Calculated properties

| crystal | symmetry | case | functional | result |
|---|---|---|---|---|
| V3Se5 | P-1, #2 | - | r2SCAN+rVV10 | largest local moment 1.86 μB; energy of the lowest non-ferromagnetic order relative to the ferromagnetic state 17 meV per magnetic atom |
| CoPd2Au6Zn9 | P-31m, #162 | - | r²SCAN | theoretical density 12.66 g/cm³; energy relative to competing phases 21 meV per atom; cohesive energy 2.87 eV per atom; density of states at the Fermi energy 0.27 per eV per atom |
| Re4Ge3 | I-43d, #220 | - | r²SCAN | volume per atom 15.2 Å³/atom |
| WNi3P4 | C2/m | - | r2SCAN+rVV10 | ΔH_f -0.48 eV per atom |
| BaY2TiO6 | R3 | - | r²SCAN | ΔH_f -3.53 eV per atom |
| K3MnO3 | P21/c | - | r²SCAN | largest local moment 2.97 μB; saturation magnetic polarisation J_s 0.00 T; energy of the lowest non-ferromagnetic order relative to the ferromagnetic state -43 meV per magnetic atom |
| BaLa5Ga3 | P21/m, #11 | - | r²SCAN | net magnetic moment μ 0.00 μB/atom |
| Pb6CuTi5O17 | P4mm, #99 | - | HSE | calculated VBM–CBM gap 2.61 eV |
| ScMo3Mn8Al6C6 | Cm, #8 | double counting: fixed, bands: r2scan, kelvin: 600 | r2SCAN+DMFT at 600 K with a fixed double counting | magnetic-ion contribution to the states at the poorer edge of the DMFT gap (0 if there is no gap or a wide band sets it) 0.00 % |
| Ag2CuPS4 | I-4, #82 | - | r²SCAN | volume per atom 19.9 Å³/atom |
| HfTi2O | Cmmm | - | PBEsol+DMFT at 600 K with a fixed double counting | magnetic-ion contribution to the states at the poorer edge of the DMFT gap (0 if there is no gap or a wide band sets it) 0.00 % |
| Li2NiN | Cmcm, #63 | - | GGA-PBEsol | net magnetic moment μ 0.00 μB/atom |
| SrAu5Al2As | Pmma | - | GGA-PBEsol | calculated VBM–CBM gap 0.00 eV |
| Pt2ZnIn | I4/mmm, #139 | - | r2SCAN+rVV10 | shear modulus μ 55 GPa; modulus of elasticity 150 GPa |
| Sc8Fe3Ru4 | Pm-3m, #221 | - | GGA-PBEsol | ΔH_f -0.28 eV per atom |
| In4C4PH12ClF12 | Cm | - | r²SCAN | theoretical density 3.60 g/cm³; cohesive energy 3.90 eV per atom |